Simulation summary

According to HSE06-D3(BJ)//r2SCAN+rVV10, the reaction O-H* + Si(NCO)4 → O-Si(NCO)3* + HNCO on SiOCH, modeled as methylated amorphous SiO2 with 2.8 Si-CH3 and 1.4 OH per nm² (in-plane cell area 1.45 nm²) (remark: not checked against measurements; one patch of a glass that a learned potential made; the slab may have a lower form) has a ΔEr for forming the adsorbed products from the non-interacting reactants of -1.27 eV, an energy of the separated products relative to the separated reactants of -0.80 eV, an overall energy change from isolated reactants to isolated products (with annealing of the surface) of -0.93 eV and an energy required to desorb the gaseous product of 0.48 eV.
According to transition-state theory on optB88-vdW//r2SCAN+rVV10, the reaction Mo(CO)6 → Mo(CO)5* + CO* at a full inhibitor layer of pivalic acid (bound by tBuCOOH → C5H9O2* + ½ H2; 3.9 per nm²) on bare TiN(100) (1.78 nm² cell, gas at 10 Pa) (remark: not checked against measurements; from a constrained structure, not a true saddle; its electronic state is in doubt; the final products' energy is unknown; the reference layer relaxed to a lower form; with estimated vibrations) has a base-10 logarithm of the per-site net rate in s⁻¹ at 150 °C, assuming no competing reactions of -67.2, a base-10 logarithm of the per-site net rate in s⁻¹ at 250 °C, assuming no competing reactions of -54.7 and a base-10 logarithm of the per-site net rate in s⁻¹ at 350 °C, assuming no competing reactions of -46.2.
At the transition-state theory on r2SCAN+rVV10 level, the reaction Ru(tmm)(CO)3 → Ru(tmm)(CO)2* + CO* (Ru(tmm)(CO)3 = tricarbonyl(trimethylenemethane)ruthenium) at a full inhibitor layer of butanoic acid (bound by nPrCOOH → C4H7O2* + ½ H2; 6.3 per nm²) on clean Ru(0001) (lateral cell area 1.57 nm², under 10 Pa of gas) (remark: not checked against measurements; a surface atom is drawn up, over an unknown barrier; from a constrained structure, not a true saddle; the inhibitors move aside, over an unknown barrier; the top may be a constrained point on the way into the layer; with estimated vibrations) shows a log10(A / s⁻¹) for the reaction from the adsorbed state at 250 °C of 12.5 and a log10 of the rate constant from the adsorbed state in s⁻¹ at 250 °C of -54.6.
According to rev-vdW-DF2//r2SCAN+rVV10, HfCl4 adsorbed on a full inhibitor layer of CF3C2H4SH (bound by CF3C2H4SH → C3H4SF3* + ½ H2; 6.1 per nm²), less one molecule per cell, on clean W(110) (in-plane cell area 1.48 nm²) (remark: not checked against measurements; the reference layer relaxed to a lower form) has an E_ads of the molecule (negative = bound) of -0.30 eV.
According to transition-state theory on optB88-vdW//r2SCAN+rVV10, the reaction [C7H17NO2Si]H* + Hf(NMe2)4 → [C7H17NO2Si]Hf(NMe2)3* + HNMe2 (Hf(NMe2)4 = tetrakis(dimethylamido)hafnium) at a full inhibitor layer of (3-aminopropyl)triethoxysilane (bound by APTES + H* → SiC7H18NO2* + C2H6O; 1.7 per nm²) on a-HfO2 slab with 6.7 surface OH per nm² (lateral cell area 1.19 nm², under 10 Pa of gas) (remark: not checked against measurements; one patch of a glass that a learned potential made; with estimated vibrations) has a base-10 logarithm of the per-site net rate in s⁻¹ at 150 °C, assuming no competing reactions of 1.9, a base-10 logarithm of the per-site net rate in s⁻¹ at 250 °C, assuming no competing reactions of 0.3 and a base-10 logarithm of the per-site net rate in s⁻¹ at 350 °C, assuming no competing reactions of -0.9.
At the transition-state theory on ωB97M-V//r2SCAN+rVV10 level, the reaction [C8H17O3P]H* + HfCl4 → [C8H17O3P]HfCl3* + HCl at a full inhibitor layer of octylphosphonic acid (bound by OctPO3H2 + NH2* → PC8H18O3* + NH3; 4.3 per nm²) on amorphous Si3N4 with surface densities of 4.3 NH2 and 4.3 NH per nm² (lateral cell area 1.16 nm², under 10 Pa of gas) (remark: not checked against measurements; a chelated product may be lower; from a constrained structure, not a true saddle; its edge-sharing tetrahedra may be unusually reactive; one patch of a glass that a learned potential made; the slab has a lower form; the top may be a constrained point on the way into the layer; with estimated vibrations) shows a base-10 logarithm of the per-site net rate in s⁻¹ at 150 °C, assuming no competing reactions of -10.1, a base-10 logarithm of the per-site net rate in s⁻¹ at 250 °C, assuming no competing reactions of -8.4 and a base-10 logarithm of the per-site net rate in s⁻¹ at 350 °C, assuming no competing reactions of -7.3.
At the transition-state theory on r2SCAN+rVV10 level, the reaction C3H7Si* → C3H7* + Si* at a full inhibitor layer of trichloro(propyl)silane (bound by Si(nPr)Cl3 → SiC3H7* + 3 Cl*; 2.0 per nm²) on clean Mo(110) (in-plane cell area 1.54 nm²) (remark: this method missed its lab check on layers' densities and losses; other bonds change too; the products may lie far above their lowest places; with estimated vibrations) shows a log10 of the rate constant of the reverse reaction in s⁻¹ at 250 °C of 7.9.
At the rev-vdW-DF2//r2SCAN+rVV10 level, the reaction MoO2Br* + H2 → MoHO2* + HBr on amorphous WO3 with 4.1 OH/nm² (native-oxide model for W) after O-H* + MoO2Br2 → O-MoO2Br* + HBr (in-plane cell area 1.46 nm²) (remark: not checked against measurements; one patch of a glass that a learned potential made) shows an activation energy Ea referenced to the adsorbed state of 1.09 eV, an energy of the transition state with respect to the separated reactants of 0.98 eV, a ΔEr for forming the adsorbed products from the non-interacting reactants of 0.91 eV, an energy of the separated products relative to the separated reactants of 1.23 eV and an energy required to desorb the gaseous product of 0.33 eV.
According to r2SCAN+rVV10, the reaction Ru(EtCp)2 → C14H17Ru* + H* (by C-H scission; Ru(EtCp)2 = bis(ethylcyclopentadienyl)ruthenium) at a full inhibitor layer of thiophene (bound by thiophene → C4H3S* + ½ H2; 4.7 per nm²) on clean Cu(111) (in-plane cell area 1.48 nm²) (remark: not checked against measurements; a higher saddle may lie on the way; an unconfirmed saddle; the inhibitors move aside, over an unknown barrier) has an energy of the transition state with respect to the separated reactants of 2.11 eV, an activation energy Ea referenced to the adsorbed state of 2.94 eV and a TS energy on the inhibited surface relative to that on the uninhibited surface, each at its best site of 2.15 eV.
According to r2SCAN+rVV10, tetrakis(dimethylamido)hafnium adsorbed on a full inhibitor layer of (dimethylamino)trimethylsilane (bound by SiMe3(NMe2) + H* → SiC3H9* + C2H7N; 2.8 per nm²), less one molecule per cell, on hydroxylated wurtzite ZnO(0001), with 5.6 bridging OH per nm² (1.44 nm² cell) (remark: not checked against measurements; includes a rearrangement of the surface; the polar slab has an unscreened field) has an E_ads of the molecule (negative = bound) of -1.94 eV.